Relaxed structures from a DFT study of these cases:
- the reaction Al(py)* + pyridine(g) → Al(py)2* (py = pyridine) at a top Al atom (originally bonded to 6 F) on α-AlF3(01-12) at its sixfold site
- the reaction Al(py)2* + 3 F* → Al vacancy + AlF3(py)2(g) (py = pyridine) at a top Al atom (originally bonded to 6 F) on α-AlF3(01-12) at its sixfold site
- the reaction Al* + 3 F* → Al vacancy + AlF3(g) at a top Al atom (originally bonded to 6 F) on α-AlF3(01-12) at its sixfold site
- the reaction Al* + 3 F* + 2 pyridine(g) → Al vacancy + AlF3(py)2(g) (py = pyridine) at a top Al atom (originally bonded to 6 F) on α-AlF3(01-12) at its sixfold site
- the vacancy left by removing a top Al atom (originally bonded to 6 F) and 3 F on α-AlF3(01-12) at its sixfold site
- the etch reaction AlF3(s) + 2 pyridine(g) → AlF3(py)2(g) (py = pyridine) of bulk AlF3 (R-3c)
- a top Al atom (originally bonded to 6 F) carrying 1 py (py = pyridine) on α-AlF3(01-12) at its sixfold site
- a top Al atom (originally bonded to 6 F) carrying 2 py (py = pyridine) on α-AlF3(01-12) at its sixfold site

They can include metastable forms and reference structures, such as a clean host or a free molecule. Learned potentials proposed many of the starting structures, and made any amorphous part.

A slab (Al48C10F144H10N2), relaxed in r2SCAN+rVV10 with the first 56 atoms held:
214
Lattice="13.872 0 0 0.5614 13.8607 0 0 0 30" pbc="T T F"
F 6.68 0.451 6
F 13.616 0.451 6.001
F 3.353 3.916 6
F 10.285 3.914 6.001
F 6.958 7.379 6.001
F 13.898 7.383 6
F 3.633 10.847 6
F 10.57 10.849 6
F 1.965 0.369 7.363
F 8.901 0.369 7.363
F 3.991 1.794 7.396
F 10.927 1.794 7.397
F 5.574 3.834 7.363
F 12.509 3.834 7.362
F 0.663 5.26 7.395
F 7.6 5.259 7.396
F 2.246 7.3 7.363
F 9.181 7.299 7.362
F 4.272 8.725 7.396
F 11.207 8.725 7.395
F 5.854 10.765 7.363
F 12.791 10.765 7.363
F 0.944 12.19 7.396
F 7.88 12.19 7.396
Al 0.153 0.141 7.579
Al 7.089 0.141 7.579
Al 3.762 3.606 7.579
Al 10.697 3.606 7.58
Al 0.434 7.072 7.579
Al 7.37 7.071 7.579
Al 4.042 10.536 7.579
Al 10.978 10.537 7.579
Al 3.605 0.18 7.966
Al 10.541 0.18 7.967
Al 0.277 3.646 7.966
Al 7.214 3.645 7.967
Al 3.886 7.111 7.966
Al 10.822 7.111 7.965
Al 0.559 10.576 7.966
Al 7.494 10.576 7.966
F 6.93 1.913 8.076
F 13.866 1.913 8.076
F 2.002 3.298 8.083
F 8.938 3.297 8.086
F 3.603 5.378 8.076
F 10.539 5.378 8.075
F 5.611 6.763 8.085
F 12.546 6.763 8.082
F 7.211 8.843 8.075
F 14.147 8.843 8.077
F 2.283 10.227 8.084
F 9.219 10.228 8.083
F 3.883 12.308 8.076
F 10.819 12.308 8.077
F 5.891 13.693 8.084
F 12.827 13.693 8.084
F 4.14 3.346 9.425
F 11.069 3.362 9.436
F 0.81 6.794 9.42
F 7.742 6.81 9.426
F 11.346 10.233 9.416
F 4.431 10.275 9.423
F 1.128 13.731 9.418
F 8.001 13.752 9.439
F 3.322 0.603 9.629
F 10.239 0.594 9.615
F 6.905 4.073 9.617
F 13.839 4.075 9.612
F 3.567 7.54 9.617
F 10.51 7.509 9.627
F 7.176 10.997 9.614
F 14.102 11.019 9.595
F 12.425 0.597 10.797
F 0.947 8.936 10.832
F 2.418 10.998 10.828
F 11.508 12.369 10.787
F 0.688 2.016 10.901
F 7.596 2.028 10.906
F 2.131 4.08 10.86
F 9.065 4.068 10.921
F 4.264 5.498 10.899
F 5.723 7.545 10.892
F 12.664 7.515 10.889
F 7.865 8.947 10.871
F 9.345 10.975 10.895
F 4.557 12.427 10.916
F 5.466 0.607 10.981
F 11.196 5.469 10.961
Al 0.263 0.272 11.132
Al 3.874 3.753 11.138
Al 0.543 7.205 11.128
Al 7.479 7.217 11.141
Al 4.161 10.685 11.133
Al 11.106 10.677 11.132
Al 7.241 0.278 11.181
Al 10.817 3.707 11.176
Al 0.417 3.748 11.337
Al 0.701 10.669 11.288
Al 7.629 10.679 11.346
Al 10.723 0.234 11.375
Al 3.742 0.297 11.38
Al 7.345 3.757 11.354
Al 4.012 7.227 11.355
Al 10.95 7.206 11.373
F 10.446 2.016 11.603
F 3.482 2.06 11.629
F 5.582 3.441 11.611
F 12.552 3.409 11.604
F 7.084 5.529 11.603
F 14.043 5.515 11.617
F 2.259 6.905 11.624
F 9.192 6.905 11.635
F 3.761 8.991 11.62
F 10.72 8.975 11.632
F 12.834 10.321 11.577
F 5.865 10.361 11.621
F 7.375 12.432 11.609
F 14.339 12.417 11.601
F 2.547 13.83 11.633
F 9.505 13.783 11.585
F 7.028 0.749 12.934
F 13.797 0.715 12.884
F 10.534 4.096 12.938
F 3.552 4.217 12.886
F 7.161 7.687 12.891
F 14.097 7.693 12.876
F 3.821 11.16 12.884
F 10.818 11.164 12.885
F 0.856 3.518 13.049
F 1.203 10.318 12.976
F 11.734 13.747 12.965
F 4.071 0.046 13.137
F 7.677 3.554 13.078
F 4.384 6.966 13.09
F 11.336 6.961 13.112
F 7.991 10.337 13.057
F 13.015 11.002 14.09
F 12.693 4.298 14.234
F 1.215 12.522 14.217
F 7.982 12.504 14.213
F 2.358 7.631 14.421
F 9.318 7.574 14.444
F 4.445 9.106 14.434
Al 0.318 0.399 14.528
F 4.195 2.169 14.506
Al 3.926 3.915 14.54
F 5.662 4.153 14.488
F 0.943 5.661 14.506
F 7.787 5.661 14.507
Al 0.625 7.389 14.524
Al 7.564 7.397 14.542
F 11.489 9.089 14.469
Al 4.228 10.841 14.526
Al 11.277 10.818 14.519
F 5.966 10.985 14.468
Al 7.323 0.389 14.625
F 2.066 0.602 14.604
Al 10.951 3.92 14.622
Al 0.825 10.815 14.687
Al 0.473 3.89 14.846
Al 7.455 3.869 14.922
Al 11.075 7.349 14.946
Al 4.116 7.359 14.92
Al 7.779 10.847 14.862
Al 3.874 0.414 14.979
F 0.162 2.085 14.993
F 9.233 3.636 15.041
F 9.596 10.663 15.021
F 7.085 2.113 15.051
F 2.295 3.598 15.127
F 3.792 5.57 15.147
F 5.917 7.127 15.13
F 0.506 9.074 15.124
F 2.569 10.571 15.138
F 5.657 0.105 15.161
F 10.8 5.569 15.211
F 12.896 7.086 15.151
F 7.505 9.04 15.174
F 4.129 12.461 15.19
F 8.849 0.353 15.276
F 11.418 2.485 15.309
F 13.491 13.762 15.651
F 11.671 11.834 15.866
F 14.213 11.416 16.276
F 14.017 4.148 16.473
F 7.203 4.203 16.549
F 3.796 7.773 16.509
F 10.782 7.78 16.531
F 7.55 11.306 16.46
F 3.625 0.781 16.599
Al 12.931 12.582 17.074
H 13.679 1.519 17.288
H 11.693 1.735 17.366
N 11.402 13.733 17.644
C 10.798 1.214 17.661
C 0.376 0.895 17.963
C 9.657 1.92 17.991
H 9.666 3.001 17.962
H 10.353 11.979 17.965
C 10.282 13.057 17.979
N 0.551 13.472 18.098
C 8.505 1.221 18.313
F 12.639 11.414 18.25
C 9.106 13.694 18.315
H 7.59 1.756 18.541
H 1.731 2.454 18.462
H 8.234 13.093 18.537
C 1.464 1.42 18.63
C 1.25 12.678 18.931
H 0.888 11.662 19.019
C 2.196 0.592 19.468
C 2.356 13.134 19.623
H 3.07 0.968 19.983
H 2.895 12.453 20.266

A slab (Al48C10F144H10N2), relaxed in r2SCAN+rVV10 with the first 56 atoms held:
214
Lattice="13.872 0 0 0.5614 13.8607 0 0 0 30" pbc="T T F"
F 6.68 0.451 6
F 13.616 0.451 6.001
F 3.353 3.916 6
F 10.285 3.914 6.001
F 6.958 7.379 6.001
F 13.898 7.383 6
F 3.633 10.847 6
F 10.57 10.849 6
F 1.965 0.369 7.363
F 8.901 0.369 7.363
F 3.991 1.794 7.396
F 10.927 1.794 7.397
F 5.574 3.834 7.363
F 12.509 3.834 7.362
F 0.663 5.26 7.395
F 7.6 5.259 7.396
F 2.246 7.3 7.363
F 9.181 7.299 7.362
F 4.272 8.725 7.396
F 11.207 8.725 7.395
F 5.854 10.765 7.363
F 12.791 10.765 7.363
F 0.944 12.19 7.396
F 7.88 12.19 7.396
Al 0.153 0.141 7.579
Al 7.089 0.141 7.579
Al 3.762 3.606 7.579
Al 10.697 3.606 7.58
Al 0.434 7.072 7.579
Al 7.37 7.071 7.579
Al 4.042 10.536 7.579
Al 10.978 10.537 7.579
Al 3.605 0.18 7.966
Al 10.541 0.18 7.967
Al 0.277 3.646 7.966
Al 7.214 3.645 7.967
Al 3.886 7.111 7.966
Al 10.822 7.111 7.965
Al 0.559 10.576 7.966
Al 7.494 10.576 7.966
F 6.93 1.913 8.076
F 13.866 1.913 8.076
F 2.002 3.298 8.083
F 8.938 3.297 8.086
F 3.603 5.378 8.076
F 10.539 5.378 8.075
F 5.611 6.763 8.085
F 12.546 6.763 8.082
F 7.211 8.843 8.075
F 14.147 8.843 8.077
F 2.283 10.227 8.084
F 9.219 10.228 8.083
F 3.883 12.308 8.076
F 10.819 12.308 8.077
F 5.891 13.693 8.084
F 12.827 13.693 8.084
F 4.145 3.341 9.419
F 0.814 6.807 9.423
F 7.744 6.808 9.425
F 11.351 10.243 9.411
F 4.42 10.268 9.423
F 1.126 13.719 9.402
F 8.014 13.733 9.419
F 11.049 3.391 9.489
F 3.311 0.61 9.617
F 10.228 0.6 9.608
F 6.934 4.079 9.621
F 13.847 4.077 9.614
F 3.564 7.54 9.614
F 10.506 7.49 9.626
F 7.165 11.006 9.611
F 14.106 10.998 9.613
F 12.423 0.596 10.801
F 11.499 12.382 10.781
F 5.468 0.599 10.915
F 0.712 2.019 10.85
F 7.606 2.023 10.884
F 2.139 4.074 10.87
F 4.272 5.49 10.886
F 5.722 7.535 10.874
F 12.666 7.523 10.866
F 0.931 8.948 10.891
F 7.862 8.954 10.871
F 2.402 10.987 10.87
F 9.331 10.999 10.874
F 4.558 12.413 10.886
F 9.082 4.076 11.01
Al 0.277 0.284 11.102
Al 7.234 0.276 11.139
Al 3.883 3.746 11.13
F 11.197 5.468 11.066
Al 0.54 7.203 11.137
Al 7.477 7.214 11.137
Al 4.152 10.676 11.132
Al 11.09 10.69 11.12
Al 10.711 0.243 11.35
Al 0.427 3.739 11.348
Al 10.831 3.704 11.288
Al 4.012 7.217 11.348
Al 0.681 10.682 11.341
Al 7.621 10.682 11.336
Al 3.749 0.285 11.351
Al 7.358 3.751 11.361
Al 10.95 7.225 11.366
F 3.499 2.048 11.622
F 10.433 1.994 11.61
F 5.595 3.431 11.599
F 12.576 3.381 11.621
F 7.088 5.522 11.619
F 14.045 5.506 11.619
F 2.261 6.897 11.616
F 9.188 6.922 11.636
F 3.768 8.981 11.62
F 10.692 9.003 11.589
F 5.866 10.358 11.618
F 12.803 10.361 11.624
F 7.369 12.436 11.622
F 14.333 12.443 11.607
F 2.561 13.814 11.602
F 9.489 13.778 11.573
F 13.873 0.772 12.826
F 6.974 0.749 12.885
F 3.57 4.213 12.87
F 7.131 7.694 12.871
F 14.106 7.662 12.884
F 3.825 11.148 12.874
F 10.768 11.19 12.878
F 11.688 13.742 12.958
F 4.118 0.009 13.084
F 0.843 3.487 13.072
F 7.68 3.493 13.088
F 10.621 3.955 13.086
F 4.382 6.951 13.081
F 11.378 7.105 13.075
F 1.078 10.398 13.065
F 8.009 10.371 13.06
F 4.26 2.142 14.442
F 5.699 4.107 14.423
F 12.696 4.058 14.431
F 9.29 7.68 14.368
F 4.504 9.081 14.434
F 5.981 11.019 14.397
F 12.934 11.117 14.386
F 1.25 12.529 14.379
F 8.123 12.509 14.351
Al 0.357 0.398 14.459
Al 7.386 0.403 14.525
F 9.153 0.5 14.517
F 2.122 0.614 14.491
Al 3.963 3.883 14.512
F 0.898 5.619 14.505
F 7.839 5.651 14.463
Al 0.612 7.357 14.538
Al 7.566 7.379 14.508
F 2.363 7.569 14.456
F 11.478 9.172 14.485
Al 4.235 10.816 14.512
Al 11.197 10.903 14.516
Al 3.908 0.393 14.915
Al 0.533 3.842 14.918
Al 7.463 3.88 14.901
Al 10.958 3.901 14.915
F 10.694 5.67 14.938
Al 4.133 7.327 14.917
Al 11.053 7.399 14.895
Al 0.816 10.812 14.874
Al 7.741 10.79 14.859
F 12.599 0.014 14.971
F 11.123 2.012 14.958
F 5.715 0.088 15.063
F 0.235 2.019 15.109
F 7.213 2.046 15.127
F 2.35 3.545 15.093
F 9.194 3.59 15.101
F 3.835 5.527 15.137
F 5.936 7.056 15.103
F 12.864 7.081 15.141
F 0.5 9.025 15.123
F 2.613 10.506 15.117
F 9.559 10.584 15.096
F 7.429 9.017 15.153
F 4.152 12.448 15.158
F 11.137 12.452 15.459
Al 10.827 0.408 15.599
F 3.698 0.771 16.534
F 7.104 4.24 16.504
F 3.86 7.732 16.514
F 10.726 7.803 16.485
F 0.501 11.241 16.469
F 7.457 11.214 16.463
F 11.259 3.887 16.59
F 0.354 4.136 16.556
H 9.079 12.676 16.708
N 9.341 0.709 16.982
H 12.499 2.417 17.111
C 8.927 13.65 17.153
N 11.972 0.411 17.299
H 10.006 2.621 17.434
C 9.213 1.898 17.592
C 12.68 1.5 17.658
H 12.143 12.27 17.665
C 7.217 0.048 17.876
H 7.025 13.137 17.944
C 12.715 13.131 17.985
C 8.09 2.223 18.339
C 7.066 1.3 18.466
C 13.6 1.469 18.691
H 8.015 3.214 18.762
H 0.281 2.371 18.914
H 6.16 1.546 19.004
C 13.612 13.029 19.03
C 13.796 0.284 19.385
H 13.739 12.077 19.526
H 0.651 0.226 20.185

A slab (Al48C10F144H10N2), relaxed in r2SCAN+rVV10 with the first 56 atoms held:
214
Lattice="13.872 0 0 0.5614 13.8607 0 0 0 30" pbc="T T F"
F 6.68 0.451 6
F 13.616 0.451 6.001
F 3.353 3.916 6
F 10.285 3.914 6.001
F 6.958 7.379 6.001
F 13.898 7.383 6
F 3.633 10.847 6
F 10.57 10.849 6
F 1.965 0.369 7.363
F 8.901 0.369 7.363
F 3.991 1.794 7.396
F 10.927 1.794 7.397
F 5.574 3.834 7.363
F 12.509 3.834 7.362
F 0.663 5.26 7.395
F 7.6 5.259 7.396
F 2.246 7.3 7.363
F 9.181 7.299 7.362
F 4.272 8.725 7.396
F 11.207 8.725 7.395
F 5.854 10.765 7.363
F 12.791 10.765 7.363
F 0.944 12.19 7.396
F 7.88 12.19 7.396
Al 0.153 0.141 7.579
Al 7.089 0.141 7.579
Al 3.762 3.606 7.579
Al 10.697 3.606 7.58
Al 0.434 7.072 7.579
Al 7.37 7.071 7.579
Al 4.042 10.536 7.579
Al 10.978 10.537 7.579
Al 3.605 0.18 7.966
Al 10.541 0.18 7.967
Al 0.277 3.646 7.966
Al 7.214 3.645 7.967
Al 3.886 7.111 7.966
Al 10.822 7.111 7.965
Al 0.559 10.576 7.966
Al 7.494 10.576 7.966
F 6.93 1.913 8.076
F 13.866 1.913 8.076
F 2.002 3.298 8.083
F 8.938 3.297 8.086
F 3.603 5.378 8.076
F 10.539 5.378 8.075
F 5.611 6.763 8.085
F 12.546 6.763 8.082
F 7.211 8.843 8.075
F 14.147 8.843 8.077
F 2.283 10.227 8.084
F 9.219 10.228 8.083
F 3.883 12.308 8.076
F 10.819 12.308 8.077
F 5.891 13.693 8.084
F 12.827 13.693 8.084
F 4.141 3.345 9.422
F 11.064 3.371 9.447
F 0.81 6.79 9.418
F 7.745 6.812 9.427
F 11.343 10.242 9.428
F 4.435 10.271 9.419
F 1.121 13.729 9.42
F 8.009 13.746 9.428
F 3.303 0.604 9.623
F 10.237 0.586 9.618
F 6.91 4.086 9.614
F 13.838 4.07 9.613
F 3.568 7.54 9.617
F 10.516 7.501 9.632
F 7.183 11 9.614
F 14.093 11.02 9.592
F 12.42 0.594 10.809
F 0.945 8.932 10.822
F 2.418 10.992 10.815
F 11.505 12.374 10.813
F 5.454 0.605 10.929
F 0.686 2.01 10.904
F 7.595 2.034 10.88
F 2.13 4.075 10.855
F 9.071 4.077 10.942
F 4.266 5.497 10.894
F 5.726 7.546 10.89
F 12.666 7.514 10.892
F 7.872 8.953 10.87
F 9.352 10.989 10.913
F 4.553 12.424 10.905
F 11.197 5.468 11
Al 0.259 0.268 11.135
Al 3.874 3.752 11.133
Al 0.546 7.201 11.127
Al 7.483 7.222 11.141
Al 4.163 10.683 11.126
Al 7.228 0.285 11.157
Al 10.82 3.706 11.197
Al 11.109 10.68 11.155
Al 0.418 3.742 11.338
Al 7.345 3.76 11.347
Al 0.702 10.665 11.276
Al 7.633 10.686 11.348
Al 10.713 0.238 11.386
Al 3.737 0.295 11.367
Al 4.016 7.225 11.354
Al 10.952 7.212 11.382
F 10.438 2.015 11.601
F 3.485 2.058 11.624
F 5.583 3.442 11.604
F 12.555 3.401 11.607
F 7.086 5.533 11.606
F 14.046 5.51 11.616
F 2.262 6.903 11.622
F 9.195 6.911 11.641
F 3.765 8.989 11.618
F 10.719 8.98 11.638
F 12.839 10.32 11.588
F 5.869 10.362 11.617
F 7.369 12.44 11.603
F 14.341 12.411 11.599
F 2.545 13.826 11.631
F 9.488 13.8 11.597
F 13.8 0.7 12.892
F 6.945 0.78 12.887
F 3.546 4.219 12.876
F 7.164 7.704 12.886
F 14.109 7.689 12.873
F 3.816 11.155 12.871
F 10.844 11.163 12.923
F 0.853 3.503 13.05
F 10.558 4.05 12.983
F 1.204 10.308 12.959
F 11.727 13.769 12.983
F 4.073 0.044 13.119
F 7.679 3.538 13.068
F 4.386 6.962 13.089
F 11.345 6.99 13.123
F 8.016 10.353 13.056
F 13.033 11.054 14.126
F 12.693 4.278 14.246
F 1.268 12.511 14.208
F 7.987 12.53 14.211
F 5.663 4.166 14.44
F 2.37 7.622 14.443
F 9.329 7.605 14.446
F 4.475 9.098 14.433
F 5.978 10.996 14.404
Al 0.333 0.384 14.535
F 4.209 2.169 14.492
Al 3.929 3.912 14.527
F 0.944 5.651 14.484
F 7.812 5.671 14.464
Al 0.634 7.378 14.521
Al 7.578 7.409 14.535
F 11.506 9.124 14.498
Al 4.25 10.835 14.507
Al 7.296 0.423 14.555
F 2.076 0.616 14.599
Al 11.298 10.855 14.579
Al 10.955 3.95 14.69
Al 0.86 10.803 14.66
Al 0.477 3.875 14.852
Al 7.446 3.889 14.894
Al 4.135 7.351 14.923
Al 7.781 10.866 14.854
Al 3.879 0.411 14.961
F 8.902 0.471 14.975
F 0.141 2.069 15.001
F 9.222 3.628 15.038
Al 11.085 7.382 14.957
F 5.657 0.107 15.133
F 7.058 2.128 15.062
F 2.301 3.582 15.111
F 3.8 5.562 15.147
F 5.938 7.115 15.122
F 0.51 9.071 15.097
F 2.598 10.542 15.114
F 9.608 10.725 15.055
F 10.788 5.608 15.214
F 12.904 7.09 15.155
F 7.511 9.055 15.164
F 4.135 12.455 15.171
F 11.442 2.672 15.629
F 13.511 13.695 15.635
F 11.728 11.791 16
H 10.602 0.667 16.147
F 14.314 11.369 16.274
F 7.491 11.323 16.437
F 0.197 4.17 16.479
F 7.181 4.248 16.513
F 3.835 7.76 16.516
F 10.793 7.806 16.543
F 3.64 0.776 16.58
Al 13.108 12.482 17.139
C 10.47 0.687 17.215
H 8.97 2.208 17.183
H 13.341 1.503 17.446
C 9.554 1.544 17.805
N 11.792 13.715 17.935
C 0.271 0.979 17.954
N 0.758 13.494 17.989
H 1.338 2.754 18.429
F 12.952 11.337 18.36
C 1.32 1.676 18.52
H 1.608 11.732 18.634
C 1.728 12.808 18.619
C 2.329 0.962 19.152
C 9.427 1.538 19.182
C 2.805 13.44 19.211
C 11.658 13.696 19.278
H 3.179 1.477 19.58
H 8.724 2.202 19.669
H 3.573 12.848 19.689
H 12.279 12.981 19.801
C 10.211 0.663 19.931
H 10.135 0.619 21.008

A slab (Al48C10F144H10N2), relaxed in r2SCAN+rVV10 with the first 56 atoms held:
214
Lattice="13.872 0 0 0.5614 13.8607 0 0 0 30" pbc="T T F"
F 6.68 0.451 6
F 13.616 0.451 6.001
F 3.353 3.916 6
F 10.285 3.914 6.001
F 6.958 7.379 6.001
F 13.898 7.383 6
F 3.633 10.847 6
F 10.57 10.849 6
F 1.965 0.369 7.363
F 8.901 0.369 7.363
F 3.991 1.794 7.396
F 10.927 1.794 7.397
F 5.574 3.834 7.363
F 12.509 3.834 7.362
F 0.663 5.26 7.395
F 7.6 5.259 7.396
F 2.246 7.3 7.363
F 9.181 7.299 7.362
F 4.272 8.725 7.396
F 11.207 8.725 7.395
F 5.854 10.765 7.363
F 12.791 10.765 7.363
F 0.944 12.19 7.396
F 7.88 12.19 7.396
Al 0.153 0.141 7.579
Al 7.089 0.141 7.579
Al 3.762 3.606 7.579
Al 10.697 3.606 7.58
Al 0.434 7.072 7.579
Al 7.37 7.071 7.579
Al 4.042 10.536 7.579
Al 10.978 10.537 7.579
Al 3.605 0.18 7.966
Al 10.541 0.18 7.967
Al 0.277 3.646 7.966
Al 7.214 3.645 7.967
Al 3.886 7.111 7.966
Al 10.822 7.111 7.965
Al 0.559 10.576 7.966
Al 7.494 10.576 7.966
F 6.93 1.913 8.076
F 13.866 1.913 8.076
F 2.002 3.298 8.083
F 8.938 3.297 8.086
F 3.603 5.378 8.076
F 10.539 5.378 8.075
F 5.611 6.763 8.085
F 12.546 6.763 8.082
F 7.211 8.843 8.075
F 14.147 8.843 8.077
F 2.283 10.227 8.084
F 9.219 10.228 8.083
F 3.883 12.308 8.076
F 10.819 12.308 8.077
F 5.891 13.693 8.084
F 12.827 13.693 8.084
F 4.136 3.345 9.425
F 11.065 3.374 9.431
F 0.811 6.789 9.419
F 7.741 6.812 9.428
F 4.44 10.272 9.421
F 11.339 10.252 9.438
F 1.133 13.728 9.419
F 8.001 13.749 9.437
F 3.316 0.601 9.629
F 10.225 0.581 9.609
F 6.899 4.079 9.614
F 13.837 4.075 9.612
F 3.567 7.541 9.617
F 10.511 7.498 9.63
F 7.187 10.998 9.618
F 14.104 11.027 9.591
F 12.429 0.604 10.769
F 0.953 8.932 10.816
F 2.426 10.997 10.815
F 11.507 12.377 10.842
F 0.687 2.012 10.902
F 7.588 2.033 10.896
F 2.125 4.076 10.859
F 9.054 4.091 10.925
F 4.259 5.496 10.9
F 5.723 7.549 10.887
F 12.664 7.505 10.893
F 7.869 8.952 10.883
F 9.353 10.984 10.927
F 4.558 12.426 10.915
F 5.459 0.606 10.968
F 11.192 5.465 10.975
Al 0.257 0.272 11.134
Al 3.867 3.752 11.136
Al 0.543 7.203 11.125
Al 7.478 7.219 11.142
Al 4.168 10.684 11.126
Al 7.237 0.283 11.173
Al 10.807 3.715 11.175
Al 11.113 10.675 11.182
Al 0.41 3.742 11.337
Al 0.709 10.665 11.272
Al 3.738 0.296 11.379
Al 10.717 0.258 11.357
Al 7.337 3.761 11.35
Al 4.014 7.225 11.353
Al 10.947 7.202 11.382
Al 7.638 10.685 11.353
F 10.409 2.034 11.547
F 3.48 2.057 11.632
F 5.573 3.443 11.608
F 12.544 3.404 11.597
F 7.072 5.533 11.608
F 14.047 5.513 11.623
F 2.261 6.907 11.625
F 9.185 6.905 11.64
F 3.768 8.992 11.624
F 10.723 8.961 11.632
F 12.854 10.315 11.575
F 5.871 10.365 11.626
F 7.373 12.438 11.617
F 14.344 12.413 11.602
F 2.545 13.828 11.638
F 9.496 13.797 11.595
F 11.205 0.041 12.942
F 13.802 0.717 12.901
F 6.987 0.762 12.921
F 3.535 4.212 12.886
F 7.154 7.699 12.893
F 14.097 7.711 12.871
F 10.854 11.098 12.941
F 3.82 11.165 12.878
F 0.846 3.488 13.046
F 10.523 4.048 12.958
F 1.248 10.299 12.955
F 4.07 0.044 13.141
F 7.659 3.534 13.074
F 11.315 6.926 13.119
F 4.408 6.957 13.086
F 8.006 10.358 13.072
F 13.03 10.709 14.123
F 12.666 4.225 14.212
F 1.065 12.502 14.211
F 7.955 12.527 14.261
F 0.916 5.633 14.444
F 2.371 7.569 14.366
F 4.422 9.101 14.435
F 5.971 10.965 14.449
F 4.157 2.156 14.528
Al 3.898 3.905 14.54
F 5.632 4.136 14.472
F 7.727 5.645 14.467
Al 0.631 7.355 14.505
Al 7.542 7.386 14.542
F 9.29 7.499 14.504
F 11.328 9.035 14.46
Al 4.237 10.836 14.512
Al 0.307 0.396 14.552
Al 7.299 0.422 14.601
F 2.047 0.533 14.602
Al 11.291 10.794 14.64
Al 10.931 3.891 14.652
Al 0.838 10.736 14.651
Al 0.448 3.876 14.842
Al 7.425 3.874 14.911
Al 4.104 7.343 14.911
Al 7.775 10.849 14.865
Al 3.862 0.402 14.987
F 0.151 2.073 15.021
F 9.2 3.629 15.041
Al 11.061 7.322 14.966
F 11.737 12.504 15.018
F 7.032 2.127 15.068
F 2.27 3.595 15.128
F 12.895 7.097 15.135
F 2.571 10.607 15.133
F 9.581 10.75 15.097
F 5.644 0.122 15.184
F 8.86 0.452 15.164
F 10.813 5.54 15.229
F 3.788 5.558 15.155
F 5.904 7.14 15.154
F 0.615 9.004 15.181
F 7.519 9.037 15.167
F 4.156 12.445 15.195
F 11.389 2.538 15.502
F 13.695 13.802 15.944
F 14.155 11.374 16.21
F 13.99 4.224 16.446
F 7.17 4.231 16.537
F 3.755 7.766 16.495
F 11.783 10.784 16.504
F 7.495 11.269 16.477
F 3.567 0.738 16.608
F 10.808 7.713 16.576
Al 12.619 12.405 16.587
H 11.701 1.327 17.423
H 9.825 11.836 17.367
N 11.139 13.446 17.395
C 10.726 0.904 17.619
C 9.928 12.889 17.593
H 1.117 13.657 17.939
C 9.675 1.704 18.022
C 8.842 13.624 18.025
H 9.832 2.768 18.136
H 7.891 13.121 18.139
C 8.43 1.13 18.228
N 13.454 12.349 18.408
H 7.586 1.747 18.512
C 0.703 13.023 18.712
H 12.017 11.001 19.029
C 12.91 11.537 19.328
C 1.31 12.917 19.949
H 2.211 13.48 20.145
C 13.467 11.374 20.582
C 0.749 12.076 20.9
H 13.002 10.7 21.288
H 1.208 11.965 21.874
